First-principles data

With r²SCAN+rVV10 with HSE06 band edges, we obtain for V$_{\mathrm{Na}}$ in RbNaS (P4/nmm, #129) (remark: further charges may be stable) a unpaired electrons (charge 0) of 1 and a unpaired electrons (charge -1) of 0.00.
Calculations on Si$_{\mathrm{S}}$ in Ag$_2$BeSiS$_4$ (I-4, #82) with r²SCAN with HSE06 band edges (remark: further charges may be stable) yield a unpaired electrons (charge +4) of 0.00, a unpaired electrons (charge +1) of 1, a unpaired electrons (charge -1) of 1 and a unpaired electrons (charge -2) of 0.00.
Calculations on V$_{\mathrm{In}}$ in AgInSeS (Cc, #9) with r²SCAN+rVV10 with HSE06 band edges (remark: further charges may be stable) yield a unpaired electrons (charge +2) of 1, a unpaired electrons (charge +1) of 0.00, a unpaired electrons (charge 0) of 1, a unpaired electrons (charge -1) of 0.00 and a unpaired electrons (charge -2) of 1.
With r²SCAN+rVV10 with HSE06 band edges, we obtain for Cu$_{\mathrm{As}}$ in CuAsO$_4$ (C2/m, #12) (remark: further charges may be stable) a unpaired electrons (charge 0) of 0.00 and a unpaired electrons (charge -1) of 1.